DFT results

Crystal, Symmetry, System, Functional, Remark, Result
"cleavage of fluorine from surface-bound SiF₃, with SiF₂ and F both staying adsorbed, on C54-TiSi₂(111) terminated by silicon", -, -, RPBE//rev-vdW-DF2, not checked against measurements, ΔE_rxn (species adsorbed separately) 0.38 eV
H-decorated O dangling bond at an Hf–O–Hf site near the interface of monolayer WSe₂ capped with amorphous HfO₂, -, 1.1 Å into the amorphous HfO2 from interface 1, r2SCAN+rVV10, one site in one model; this method missed its lab check, "O–H interatomic distance, q = 0 0.967 Å; harmonic O–H stretching wavenumber in charge state 0 3715 cm^-1; anharmonic O-H stretch vibration wavenumber, q = 0 3526 cm^-1; harmonic O-D stretching-mode wavenumber in the 0 charge state 2704 cm^-1; O-D stretch frequency including anharmonicity, defect charge 0 2604 cm^-1"
the aqueous cleavage of the Si-N bond of Si(NHSiH3)3-NH2 (a cluster model of silicon nitride) by HF with acetic acid, -, "3 further explicit waters, etchant at 1 mol/L, its parts already together, associative path", r2SCAN-D4/SMD//B3LYP-D4, this method missed its lab check; ωB97M-V's Si-N barriers are far below those from measured etch rates, "overall free-energy barrier ΔG‡ (25 °C, largest climb from the reactants or any earlier minimum) 30.7 kJ/mol; log10 of the pseudo-first-order Eyring rate constant per bond in s⁻¹ at 25 °C and 1 mol/L preassociated etchant 7.4"
atomic O adsorbed on α-cristobalite SiO2(101) with 4.9 OCH3 per nm², -, "coverage 0.61 per nm², reacted: OH (with H from the surface, on C)", r2SCAN+rVV10, not checked against measurements, E_ads for reactive adsorption from the gas phase (negative if exothermic) -4.87 eV; reactive adsorption energy (against half a free O2 molecule) -2.04 eV
gaseous Si2H3, -, name: disilenyl radical, binary-encounter-Bethe (BEB) theory on Hartree-Fock orbitals with an ωB97M-V threshold, not checked against measurements, ionization rate constant Kiz for Maxwellian electrons at Te = 2 eV 7.2e-16 m³/s; ionization rate constant Kiz for Maxwellian electrons at Te = 3 eV 4.4e-15 m³/s; ionization rate constant Kiz for Maxwellian electrons at Te = 5 eV 2.2e-14 m³/s; ionization rate constant Kiz for Maxwellian electrons at Te = 10 eV 8.6e-14 m³/s
Ca₄Ni₄Ge₃, Cmcm, "r2SCAN structure, axes a < b < c", LAK, -, ballistic conductance per unit area across the (111) plane 0.481 ×10¹⁵ S/m²
"Pt(MeCp)Me3 adsorbed on Ir(111), with a quarter layer of O in fcc hollows (2×2)", -, "coverage 0.98 per nm², intact", rev-vdW-DF2, -, shortest bond length between an C atom of the adsorbate and an Ir atom of the surface 2.28 Å
one H₂O molecule interacting with a free-standing graphene sheet with a naphthalene-shaped ten-atom vacancy whose 8 edge atoms are each bonded to one H atom, -, in its physisorption well, r2SCAN+rVV10, -, center-of-mass distance from the midplane of the sheet 1.35 Å; centre-of-mass distance from the centre of the defect measured parallel to the sheet 0.02 Å; angle between the line from the molecule's O to the mean of its H and the normal that points away from the sheet 2 degrees; sum of the net atomic Bader charges in the molecule 0.00 e; distance between the closest pair of molecule O and sheet H atoms 2.54 Å; shortest distance from the molecule's H to the sheet's H 2.49 Å
a Si dangling bond (backed by three Si) with N in place of the Si near the interface of Al2O3 on Si(001), -, "0.9 Å into the Si from interface 1, the upper (001) face of Si against Al2O3", HSE, one site in one model, "net magnetic moment (spin only) in charge state -2 0.00 μ_B; length of the shortest bond formed by the N atom, with Si, charge state -2 1.744 Å; Q(N) from IAO analysis, charge state -2 -1.05 e"
Pd interstitial in a-Ti₄₂C₁₇N₄₁, -, "relaxed from the largest voids, mean over sites", PBEsol on r2SCAN geometries, the same calculation in r2SCAN missed its lab check; a learned potential made the glass; other atoms move most in some hops; some hops end in hardly any well; single hops understate the barrier to diffusion, "activation energy of the lowest-barrier elementary jump 0.99 eV; dissolution energy at the saddle point of the lowest-barrier hop, relative to bulk Pd 1.12 eV"
amorphous oxide with a metal composition of In:Ga:Zn = 1:3:2, -, "Ga atom (bonded to 4 O; 2.53 Å from the defect) at an O vacancy (charge +2; the missing O was bonded to 1 In, 1 Ga and 1 Zn; nearest metals In at 2.2 Å, Ga at 2.5 Å, Zn at 2.7 Å, Zn at 3.0 Å and Ga at 3.8 Å)", r²SCAN, "not checked against measurements; a learned potential made the glass; includes a lasting rearrangement of the glass; without the cell's charged background, about 0.2 eV higher per unit of positive charge; with the core hole its sign may differ", "initial-state Ga 1s core-level binding energy shift relative to the Ga average in the defect-free film 0.57 eV; Ga 1s binding energy shift in the initial-state approximation, relative to the same atom without the defect 0.33 eV"
ferroelectric orthorhombic ZrO₂, -, Ti-on-Zr substitution (TiZr), r²SCAN, -, titanium Bader net charge at a total defect charge of +2 2.33 e; titanium Bader net charge at a total defect charge of 0 2.35 e; titanium Bader net charge at a total defect charge of -1 2.06 e; titanium Bader net charge at a total defect charge of -2 1.75 e
Ru, P6₃/mmc, substitutional In solute on the Ru site at the (0001) growth fault (I1), RPBE on r2SCAN geometries, not checked against measurements; the reference site may not be converged, segregation energy at the site closest to the fault plane (negative = bound) -0.518 eV
Si–N bond cleavage in the silicon nitride cluster model Si(NH₂)₂(OH)-NHSiH₃ by HF with H₃PO₄ in aqueous solution, -, "3 further explicit waters, etchant at 1 mol/L, its parts already together, associative path", PBE0-D3(BJ)/SMD//B3LYP-D4, this method missed its lab check, "ΔG(separated reactants → reactant complex) at 25 °C -7.3 kJ/mol; relative Gibbs energy of intermediate 1 (adduct, 25 °C, separated reactants = 0) -79.8 kJ/mol; Gibbs free energy change ΔG on going from the separated reactants to the second TS (Si–O bond formation) at 25 °C -46.3 kJ/mol; G_rel of intermediate 2 (adduct, 25 °C, reference: reactants at infinite separation) -61.8 kJ/mol; free energy of adduct intermediate IM3 with respect to the isolated reactants at 25 °C -101.3 kJ/mol; fourth transition-state free energy with respect to infinitely separated reactants (silicon–nitrogen bond cleavage, 25 °C) -75.6 kJ/mol"
TiAl, P4/mmm, indices of the four-atom cell, r²SCAN, not checked against measurements, bulk ballistic conductance per unit area along [110] at 300 K 0.841 ×10¹⁵ S/m²
zinc-blende SiGe, F-43m, "vacancy of Si next to interstitial H, an ordered alloy, charge 0, Cs symmetry, local vibrational mode: the 2nd highest of 3, a bend or wag of H across its bond to Ge", HSE06 at r2SCAN's lattice, -, harmonic wavenumber for a supercell of 64 lattice sites with single-k-point sampling 564 cm^-1
amorphous InGaZnO4 of low density (4.75 g/cm³), -, "O atom (of a hydroxyl; neighbours Zn at 2.21 Å (which has 4 O), In at 2.26 Å (6 O), In at 2.43 Å (6 O); H at 0.973 Å; 0.97 Å from the defect) at interstitial H (charge +1; as a hydroxyl; nearest metals Zn at 2.6 Å, In at 2.6 Å, In at 2.7 Å, Ga at 3.3 Å and Ga at 3.6 Å), 1 eV broadening, energy scale calibrated to ZnO's measured peak", r2SCAN with a full core hole, not checked against measurements; a learned potential made the glass; includes a lasting rearrangement of the glass, O K-edge XAS peak cross-section (1st of 2 peaks) 1.72 Mb; X-ray absorption cross-section σ at the 2nd of 2 O K-edge peaks 0.40 Mb
amorphous oxide with a metal composition of In:Ga:Zn = 5:1:3, -, "O atom (bonded to 2 In and 2 Ga; 3.30 Å from the defect) at interstitial H (charge -1; as a hydroxyl; nearest metals In at 2.4 Å, In at 2.6 Å, In at 2.6 Å, Ga at 2.7 Å and In at 3.0 Å)", HSE06 on r2SCAN geometries, "such values missed their lab check; a learned potential made the glass; the structure isn't a minimum in HSE06; it may ionize in a larger cell; metals trap two of the electrons, and in HSE06 such forms are almost never as stable as charge +1", ¹⁷O quadrupolar coupling constant C_Q -2.38 MHz
beta-Si₃N₄, P6₃/m, "Sb-on-Si substitution (SbSi), charge 0, spin 1/2, about Cs symmetry, nucleus: N with 3 Si at 1.71 to 1.74 Å, 4.54 Å from the atom with the most spin, mean of 2 alike", r2SCAN on HSE06 geometries, this charge is never the stable one; in a test radical the isotropic part was over 25% off the all-electron value, a_iso(¹⁴N) 5.33 MHz; dipolar hyperfine coupling T of ¹⁴N (A∥ = A_iso + 2T) 0.44 MHz
BBB adsorbed on Si-terminated IrSi(011) (axes b < a < c), -, -, RPBE//rev-vdW-DF2, the same calculation in rev-vdW-DF2 missed its lab check, E_form using BH₃ gas and H₂ gas as references -1.08 eV
"thermal ALD of Al₃Ti on Al-terminated Al₃Ti(110) using TiBr₄, Al(CH₃)₂Cl and H₂ in sequence", -, "doses: 10 Pa for 2 s then 100 Pa for 10 s then 100 Pa for 10 s, with 5 s purges", a mean-field microkinetic model on RPBE//rev-vdW-DF2 (worse than guessing on published processes), "this model missed its lab check; saturation is unsure, as dense layers rebuild the surface; the cycles deposit an excess of the co-reactant's metal, with solid C favoured; the amount may depend on the film's assumed reach; the co-reactant alone keeps depositing its own metal", net growth per cycle (GPC) of Al at 400 °C 24 atoms/nm²; net growth per cycle (GPC) of Ti at 400 °C 0.00 atoms/nm²
N₂H₄(a) + F(a) → NH₂NH(a) + HF(a) step on a β-Mo₂N(001) slab with both Mo and N in the terminating layer, -, -, harmonic transition-state theory on rev-vdW-DF2, this method missed its lab check on barriers; a lower minimum lies just before the saddle, "log10 of the forward rate constant in s⁻¹ at 200 °C, per site at unit coverages 2.5; log10 of the forward rate constant in s⁻¹ at 300 °C, per site at unit coverages 4.3; log10 of the forward rate constant in s⁻¹ at 400 °C, per site at unit coverages 5.6"
the gas-phase abstraction Ni(dmap)2 + H → Ni(CH3N(CH3)CH2C(CH3)O)(dmap) + H2, -, dmap: 1-dimethylamino-2-propoxide, PBE0-D3(BJ)//ωB97X-D3(BJ), the same calculation in ωB97M-V missed its lab check on activation energies, enthalpy barrier at 298 K with respect to the free reactants on the doublet potential energy surface -9.6 kJ/mol
otherwise hydrogen-terminated Si(110) surface, -, "band of the rock of CH3 bonded to Si (mixed with the wag of SiH2 bonded to C and Si; the higher in wavenumber of 2 such; 2 modes per cell) at the reacting site before the step SiH2CH3* → SiH* + CH4(g) (at two bonded surface atoms (Si-SiH2CH3 and Si-H)), 1.3 nm² cell", r2SCAN+rVV10, -, harmonic wave number of the lowest-energy mode in the band 865 cm^-1; highest harmonic frequency in the band 885 cm^-1; harmonic infrared absorption frequency for surface-normal polarisation 865 cm^-1; harmonic wavenumber ν̃ probed by an in-plane electric field 874 cm^-1
wurtzite GaN, -, "nitrogen–gallium divacancy (VN–VGa), net spin 1 μB at charge +1 and 0 μB at charge 0", r2SCAN + one-dimensional multiphonon theory with HSE06 coupling, "from an extrapolated curve; depends on where the coupling is taken; such values missed their lab check badly, and real capture can be far faster", "direct multiphonon hole capture cross-section at 300 K, charge state 0 5.5e-16 cm²"
thermal ALD of RhAl on Al/Rh-terminated RhAl(110) using Rh(acac)3 followed by Al(C₂H₅)₃, -, "doses: 10 Pa for 2 s then 100 Pa for 10 s, with 5 s purges, acac: acetylacetonate", a mean-field microkinetic model on r2SCAN+rVV10//rev-vdW-DF2 (worse than guessing on published processes), "this model missed its lab check; the model has no sink for the precursor's carbon, so any that stays limits growth; no growth of RhAl, with solid Al2O3 favoured; that may be false, as this functional puts deposition too far uphill", net growth per cycle (GPC) of Al at 100 °C 0.00 atoms/nm²; net growth per cycle (GPC) of Rh at 100 °C 0.00 atoms/nm²
an O vacancy in amorphous In-Ga-Zn oxide (In:Ga:Zn = 3:1:2), -, 168-atom sample no. 3, HISS + transition-state theory with r2SCAN prefactors, a learned potential made the glass; not checked against measurements; the highest saddle's energy is only estimated; corrected for the glass's own relaxation, "log D (base 10, D in cm²/s) for the +2 charge state at 100 °C -23.1; log D (base 10, D in cm²/s) for the +2 charge state at 200 °C -18.4; log D (base 10, D in cm²/s) for the +2 charge state at 300 °C -15.3; log D (base 10, D in cm²/s) for the +2 charge state at 400 °C -13.2"
cubic In₂O₃, -, "B interstitial (Bᵢ), in the lowest form on its migration path", HSE, a rival form or path lies close; not checked against measurements, "algebraically smallest eigenvalue of Pij, the elastic dipole tensor, in the +3 charge state with EF at the valence-band edge (positive if the crystal expands) 14.5 eV; middle eigenvalue of the elastic dipole tensor, charge state +3, EF at the valence band maximum (positive for lattice expansion) 15.5 eV; largest principal value of the elastic dipole tensor in charge state +3 with the Fermi level at the VBM (positive for lattice expansion) 20.0 eV"
MoCp adsorbed on Mo(110) precovered with 10.7 O per nm², -, 1.12 nm² cell, rev-vdW-DF2, the layer has a lower arrangement that the search missed, net atoms-in-molecules (AIM) charge of the adsorbate 0.67 e; change in work function due to adsorption -0.91 eV; highest harmonic wavenumber of the adsorbate 3173 cm^-1
amorphous oxide with a metal composition of In:Ga:Zn = 1:1:2, -, "Ga atom (bonded to 4 O; 3.48 Å from the defect) at interstitial H (charge +1; as a hydroxyl; nearest metals Zn at 2.3 Å, Zn at 2.5 Å, Ga at 2.5 Å, In at 2.9 Å and Ga at 3.0 Å)", LAK on r2SCAN geometries, such values missed their lab check; a learned potential made the glass, ⁷¹Ga quadrupolar coupling constant C_Q 15.7 MHz
bare (110)-oriented tungsten surface, -, "N atom (in C6H18N3Ti; bonded to 2 C and Ti) of the adsorbed product of the step Ti(NMe2)4 → Ti(NMe2)3* + NMe2*, coverage 0.88 per nm²", r2SCAN ΔSCF on r2SCAN+rVV10 geometries, not checked against measurements; the product may have lower forms, "Fermi-referenced N 1s BE plus the adsorbate-free surface's work function, minus the 1s BE of nitrogen bonded to 2 C and Ti in gas-phase TDMAT -0.18 eV; initial-state part of the N 1s shift (relative to N bonded to 2 C and Ti in gaseous Ti(NMe2)4, after adding the adsorbate-free surface's work function) 1.69 eV; final-state (screening) part of the N 1s shift (relative to N bonded to 2 C and Ti in gaseous Ti(NMe2)4, after adding the adsorbate-free surface's work function) -1.87 eV"
amorphous oxide with a metal composition of In:Ga:Zn = 1:2:1, -, "O atom (bonded to 1 In and 2 Ga; 3.59 Å from the defect) at an O vacancy holding one H (charge +1; as H on metal; the missing O was bonded to 1 Ga and 3 Zn; nearest metals Zn at 1.7 Å, Zn at 1.9 Å, Zn at 2.1 Å, Ga at 2.7 Å and In at 3.5 Å)", LAK on r2SCAN geometries, such values missed their lab check; a learned potential made the glass, ¹⁷O quadrupolar coupling constant C_Q 5.00 MHz